The (001) surface of Au2Ag3Zn6 in C2/m (10.0 Å film) was studied in WC (remark: doubtful: it includes the strain energy of another functional's geometry), where its surface energy γ equals 1.2 J/m². The (001) face of monoclinic Ca4InPd in C2/c, #15 (8.4 Å thick film) was studied in MACE-MPA-0 (machine-learned potential), where its surface energy γ equals 0.6 J/m². Within SevenNet-0 (machine-learned potential), the (001) face of orthorhombic Ba2LaO3 in Immm, #71 (11.5 Å thick film) is found to have a surface energy γ of 0.1 J/m². Within GGA-PBEsol, the (110) face of monoclinic Cr5Mn in C2/m, #12 (10.6 Å thick film) is found to have a surface energy γ of 3.8 J/m². Within r2SCAN meta-GGA, the (11-20) face of rhombohedral Lu2Te3 in R-3, #148 (11.0 Å thick film) is found to have a surface energy γ of 0.6 J/m². The (10-10) face of hexagonal As2MnSc6 in P-62m, #189 (18.7 Å thick film) was studied in r2SCAN meta-GGA, where its surface energy γ equals 1.1 J/m². Within GGA-PBEsol, the (010) face of monoclinic LaSb2 in P2_1/c, #14 (3.6 Å thick film) is found to have a surface energy γ of 0.8 J/m². The (010) face of orthorhombic GaMgPd in Pnma, #62 (4.2 Å thick film) was studied in PET-MAD-S 1.6 (machine-learned potential), where its surface energy γ equals 1.2 J/m². The (11-20) face of rhombohedral As2BaHf in R-3m, #166 (8.0 Å thick film) was studied in mBEEF (remark: doubtful: it includes the strain energy of another functional's geometry), where its surface energy γ equals 0.6 J/m². The (110) surface of Ag2Cu7 in Immm (4.2 Å film) was studied in EAM (force field), where its surface energy γ equals 1.1 J/m². Within r2SCAN meta-GGA, the (110) face of orthorhombic La3Pd in Cmcm, #63 (3.7 Å thick film) is found to have a surface energy γ of 0.9 J/m². The (110) surface of InAl5 in P4/mmm (4.2 Å film) was studied in r2SCAN+rVV10, where its surface energy γ equals 1.0 J/m². The (100) face of monoclinic AgS2Y in P2/m, #10 (19.4 Å thick film) was studied in GGA-PBEsol, where its surface energy γ equals 0.4 J/m². Within HSE06 hybrid DFT, the (100) face of orthorhombic Ga2In3P5 in Imm2, #44 (8.0 Å thick film) is found to have a surface energy γ of 0.7 J/m². The (100) face of tetragonal C2CaCoFe in I-4m2, #119 (5.1 Å thick film) was studied in HSE06 hybrid DFT (remark: doubtful: it includes the strain energy of another functional's geometry), where its surface energy γ equals 2.1 J/m². Within MACE-MPA-0 (machine-learned potential), the (11-20) face of rhombohedral Ag3Pt in R-3m, #166 (5.6 Å thick film) is found to have a surface energy γ of 1.1 J/m². Within r2SCAN meta-GGA, the (100) surface of Au3Al2 in Pnma (17.9 Å film) is found to have a surface energy γ of 1.3 J/m². Within r2SCAN meta-GGA, the (100) face of tetragonal Cs3FH2 in I4/mmm, #139 (8.7 Å thick film) is found to have a surface energy γ of 0.2 J/m². The (10-10) surface of PtAu2 in P-3m1 (12.2 Å film) was studied in EAM (force field), where its surface energy γ equals 0.6 J/m². Within HSE06 hybrid DFT, the (10-11) surface of Pt2Sn3 in R-3c (8.3 Å film) (remark: doubtful: it includes the strain energy of another functional's geometry) is found to have a surface energy γ of 1.0 J/m². The (100) face of monoclinic Au6ScZr2 in C2/m, #12 (4.3 Å thick film) was studied in HSE12s (remark: doubtful: it includes the strain energy of another functional's geometry), where its surface energy γ equals 1.7 J/m². Within HSE06 hybrid DFT, the (110) face of orthorhombic BaIn2Pt in Cmcm, #63 (8.4 Å thick film) (remark: doubtful: it includes the strain energy of another functional's geometry) is found to have a surface energy γ of 0.8 J/m². Within r2SCAN meta-GGA, the (010) face of orthorhombic Cd4S4SeZn in Imm2, #44 (4.1 Å thick film) is found to have a surface energy γ of 0.4 J/m². The (11-20) surface of In2Ga2N3As in P3m1 (7.1 Å film) was studied in GGA-PBEsol, where its surface energy γ equals 0.8 J/m².